PBEsol predicts that NbP in I41md (+1.5% biaxial strain in the (100) plane) has an energy difference ΔE with respect to the unstrained lattice of 6.334 meV per atom and a mean in-plane stress (negative in compression) of 4.447 GPa.
PBE predicts that BiSi2NbO8 in I-4m2 has a lattice parameter a of 6.878 Å, a lattice constant c of 6.010 Å, a density of 5.678 g/cm³, an average nearest-neighbor distance of 1.747 Å, a smallest first-neighbour distance of oxygen of 1.638 Å and a longest center-to-vertex distance in the O coordination polyhedron of 1.661 Å.
PBE predicts that rhombohedral NiAu in R-3m (-1% biaxial strain in the (0001) plane) has a N(E) within ~0.2 eV of EF of 1.247 states/eV per atom, a Fermi-surface average of vF of 2.932 10⁵ m/s, a near-EF spin polarization of -65.69 %, a highest spin moment of any atom of 0.426 μB, an energy difference ΔE with respect to the unstrained lattice of 2.102 meV per atom and a mean in-plane stress (negative in compression) of -2.623 GPa.
LDA predicts that monoclinic TaVO5 in P2/m has a computed bandgap energy of 0.96 eV.
PBEsol predicts that bct Sn in I4/mmm has an elastic stiffness coefficient c13 of 51.09 GPa, an elastic stiffness coefficient c33 of 82.72 GPa, an elastic stiffness coefficient c44 of 14.43 GPa, a Poisson's ratio (Voigt–Reuss–Hill average) of 0.379, a longitudinal wave velocity of the polycrystalline aggregate of 3.154 km s⁻¹ and a polycrystalline transverse sound velocity of 1.390 km s⁻¹. Experiment gives Sn (I41/amd) a longitudinal speed of sound of 3.32 km/s (298 K) and a transverse speed of sound of 1670 m/s (298 K, rolled). Experiment gives Sn (β (white), I41/amd) a Poisson's ratio of 0.332.
EAM (force field) gives NiCu7 in Cmmm a VRH shear modulus G of 54.30 GPa and a Young's modulus (Voigt–Reuss–Hill average) of 143.8 GPa.
r2SCAN predicts that monoclinic IrPtNi2Si4 in Pm (-0.5% uniaxial strain along [001]) has a longest center-to-vertex distance in the Ir coordination polyhedron of 2.834 Å and a strain averaged over the two transverse directions of 0.150 %.
r2SCAN predicts that rutile-type NiF2 (+1.6% biaxial strain in the (001) plane, other dimensions held) has an electron band mass of 2.19 m0.
HSE06@PBE gives trigonal Rb3BiSbCl9 in P3m1 a computed bandgap energy of 3.49 eV.
PET-OMat-S (machine-learned potential) gives Ca2FeCoO6 in Fm-3m a VRH shear modulus G of 55.33 GPa, a Young's modulus (Voigt–Reuss–Hill average) of 145.6 GPa, an elastic stiffness coefficient c11 of 177.8 GPa, an elastic stiffness coefficient c12 of 108.6 GPa, an elastic stiffness coefficient c44 of 75.78 GPa and a Poisson's ratio (Voigt–Reuss–Hill average) of 0.316.
rVV10 predicts that rhombohedral Ta2Si4C5 in R-3m has a cell volume per atom of 11.6 A^3/atom.
PBEsol gives wurtzite InP (+1.6% uniaxial strain along [1-100], other dimensions held) an energy difference ΔE with respect to the unstrained lattice of 2.205 meV per atom and a stress along the uniaxial loading direction (positive for tension) of 1.764 GPa.
PBEsol gives orthorhombic IrPtSi2 in Pmm2 a computed bandgap energy of 0.00 eV.
HSE06@PBE predicts that orthorhombic SrHfO3 in Imma (+3% biaxial strain in the (001) plane, other dimensions held) has a computed bandgap energy of 5.60 eV. Experiment gives unstrained SrHfO3 (cubic perovskite, Pm-3m) a band gap of 6.1 eV.
PBE predicts that tetragonal ordered CdTe0.5Se0.5 in P-4m2 (-4.5% biaxial strain in the (001) plane) (remark: without LO-TO splitting) has a maximum zone-center phonon frequency (no LO-TO splitting) of 164 cm-1.
PBE gives monoclinic ZrSi2O6 in C2 (+2% uniaxial strain along [100]) a cell volume per atom of 16.5 A^3/atom.